DFT results

* shorted MFM stack of CoAl(110)/o-Hf$_{0.5}$Zr$_{0.5}$O$_{2}$(001) (Pca21)/CoAl(110), 8 cation planes thick, ordered alloy, CsCl-type CoAl strained to fit the film, abrupt single-domain model, polarization counted from cubic fluorite, polarized from bottom to top, with one O vacancy in the outermost layer at the top interface, one per 79 Å², neutral cell: PBEsol on r2SCAN+rVV10 geometries (remark: not checked against measurements; the electrode is strained by up to 6.9%; the defect may be spread over several sites) vacancy formation energy E$_{f}$ (O$_{2}$ reference at 0 K, no correction) 3.94 eV
* orthorhombic (Pca2_1) ZrO$_{2}$(111) ferroelectric capacitor with Ru(0001) electrodes at zero bias, 6 cation planes thick, hcp Ru strained to fit the film, abrupt single-domain model, polarization counted from cubic fluorite, polarized from bottom to top, with one O vacancy just above cation plane 4 from the bottom (by its place in the cubic fluorite), on a site that is threefold in the bulk, one per 46 Å², neutral cell: PBEsol with a finer k-mesh on r2SCAN+rVV10 geometries (remark: not checked against measurements; an energy is sensitive to spin) vacancy formation energy E$_{f}$ (O$_{2}$ reference at 0 K, no correction) 5.89 eV
* (0001)-oriented wurtzite Al$_{0.67}$Sc$_{0.33}$N between short-circuited titanium-terminated TiN(111) electrodes, 8 cation planes thick, ordered alloy with zigzag chains of the rarer cation, rock-salt TiN strained to fit the film, abrupt single-domain model, polarized from bottom to top, with one N vacancy in the layer of cation plane 6 from the bottom, one per 55 Å², neutral cell: RPBE on r2SCAN+rVV10 geometries (remark: not checked against measurements; the electrode is strained by up to 5.6%) vacancy formation energy E$_{f}$ (N$_{2}$ reference at 0 K, no correction) 3.66 eV
* Pca2_1 Hf$_{0.5}$Zr$_{0.5}$O$_{2}$(111) ferroelectric capacitor with Rh(111) electrodes under short-circuit boundary conditions, 6 cation planes thick, ordered alloy, fcc Rh strained to fit the film, abrupt single-domain model, polarization counted from cubic fluorite, polarized from bottom to top, with one O vacancy just above cation plane 1 from the bottom (by its place in the cubic fluorite), on a site that is threefold in the bulk, one per 45 Å², neutral cell: r2SCAN+rVV10 (remark: not checked against measurements; the vacancy moved to another sort of site, and these values are for that one) vacancy formation energy E$_{f}$ (O$_{2}$ reference at 0 K, no correction) 3.20 eV, Bader electron transfer from the defect to the bottom electrode atoms 0.88, defect-to-top-electrode electron transfer (Bader, electrode atoms only) 0.02